First-principles data

NbTiTe₃ [Cm], no spin; r²SCAN+D4; ρ_calc 6.80 g/cm^3; total DOS at the Fermi energy 0.674 per eV per atom
CaBaSi [P4/nmm]; r²SCAN+rVV10; ρ_calc 3.42 g/cm^3; E_hull (compound itself excluded from the hull) -37 meV atom⁻¹; crystal binding energy relative to isolated atoms 3.64 eV per atom
GaIn₃Cd₂Ge₂N₈ [P1]; r²SCAN; ρ_calc 6.76 g/cm^3; E_hull (compound itself excluded from the hull) 11 meV atom⁻¹; crystal binding energy relative to isolated atoms 3.80 eV per atom
Mo₂U₂C₃ [C2/m]; r²SCAN; ρ_calc 11.60 g/cm^3; E_hull (compound itself excluded from the hull) 34 meV atom⁻¹; crystal binding energy relative to isolated atoms 6.72 eV per atom; total DOS at the Fermi energy 0.83 per eV per atom
Na4Pd2O [Pmma]; r²SCAN; ρ_calc 4.36 g/cm^3; E_hull (compound itself excluded from the hull) 172 meV atom⁻¹; crystal binding energy relative to isolated atoms 2.68 eV per atom; total DOS at the Fermi energy 0.31 per eV per atom
SnAu₁₁Ba [C2/m]; r²SCAN; ρ_calc 15.27 g/cm^3; E_hull (compound itself excluded from the hull) 33 meV atom⁻¹; crystal binding energy relative to isolated atoms 3.52 eV per atom; total DOS at the Fermi energy 0.25 per eV per atom
CsSiAsTe [P-43m]; r²SCAN; ρ_calc 2.93 g/cm^3; E_hull (compound itself excluded from the hull) 111 meV atom⁻¹; crystal binding energy relative to isolated atoms 3.16 eV per atom
InO₄N [R-3]; r²SCAN+rVV10; ρ_calc 4.47 g/cm^3; E_hull (compound itself excluded from the hull) 35 meV atom⁻¹; crystal binding energy relative to isolated atoms 4.05 eV per atom
MgGa2O4 [P4122]; r²SCAN; ρ_calc 5.35 g/cm^3; E_hull (compound itself excluded from the hull) -53 meV atom⁻¹; crystal binding energy relative to isolated atoms 5.07 eV per atom [measured: MgGa2O4 (spinel, Fd-3m): density 5.298 g/cm³ (X-ray density)]
Ca₂OCl₂ [C2/c]; r²SCAN; ρ_calc 2.55 g/cm^3; crystal binding energy relative to isolated atoms 4.84 eV per atom
VBa₃KSb₄ [P-43n]; r²SCAN; ρ_calc 4.56 g/cm^3; E_hull (compound itself excluded from the hull) 96 meV atom⁻¹; crystal binding energy relative to isolated atoms 3.31 eV per atom
MgPb₄SeS₄ [I4/m]; r²SCAN; ρ_calc 6.87 g/cm^3; E_hull (compound itself excluded from the hull) 49 meV atom⁻¹; crystal binding energy relative to isolated atoms 3.55 eV per atom
NiFeB₂ [Pmn2₁]; r²SCAN; ρ_calc 7.13 g/cm^3; E_hull (compound itself excluded from the hull) 18 meV atom⁻¹; total DOS at the Fermi energy 0.34 per eV per atom
TiMn3B4 [Pm]; r²SCAN; ρ_calc 5.85 g/cm^3; E_hull (compound itself excluded from the hull) 128 meV atom⁻¹; crystal binding energy relative to isolated atoms 5.42 eV per atom; total DOS at the Fermi energy 0.44 per eV per atom
InSb₃O₆ [P2₁]; r²SCAN+rVV10; ρ_calc 5.61 g/cm^3; crystal binding energy relative to isolated atoms 4.30 eV per atom
Sc2O3 [R-3c]; r²SCAN; ρ_calc 3.93 g/cm^3; E_hull (compound itself excluded from the hull) 38 meV atom⁻¹; crystal binding energy relative to isolated atoms 7.12 eV per atom [measured: Sc2O3 (Ia-3): cohesive energy 7.07 eV per atom (heats of formation); Sc2O3 (cubic, Ia-3): density 3860 kg/m³, or 3.86 g/cm³]
Au₂ZnO₂ [P4₁2₁2]; r²SCAN; ρ_calc 11.28 g/cm^3; crystal binding energy relative to isolated atoms 3.37 eV per atom; total DOS at the Fermi energy 0.016 per eV per atom
Ga₂Be₂O₅ [Ima2]; GGA-PBEsol; ρ_calc 5.05 g/cm^3; E_hull (compound itself excluded from the hull) 181 meV atom⁻¹
Cu3Zn [Pm-3m]; r²SCAN; ρ_calc 8.93 g/cm^3; E_hull (compound itself excluded from the hull) -5 meV atom⁻¹; crystal binding energy relative to isolated atoms 3.36 eV per atom; total DOS at the Fermi energy 0.28 per eV per atom
Au₂BaSiSe₄ [I222]; r²SCAN; ρ_calc 6.52 g/cm^3; crystal binding energy relative to isolated atoms 3.83 eV per atom
AlLaTeO₆ [P-6c2]; r²SCAN; ρ_calc 5.56 g/cm^3; E_hull (compound itself excluded from the hull) -30 meV atom⁻¹; crystal binding energy relative to isolated atoms 5.57 eV per atom
IrTcSi₃ [Pbcn]; r²SCAN; ρ_calc 8.82 g/cm^3; E_hull (compound itself excluded from the hull) 11 meV atom⁻¹; crystal binding energy relative to isolated atoms 6.10 eV per atom
AlCuGe₂P₄ [I-4]; r²SCAN; ρ_calc 3.84 g/cm^3; E_hull (compound itself excluded from the hull) -5 meV atom⁻¹; crystal binding energy relative to isolated atoms 3.90 eV per atom
SnCdCuCs₄As [P2₁/m]; r²SCAN; ρ_calc 4.52 g/cm^3; crystal binding energy relative to isolated atoms 2.07 eV per atom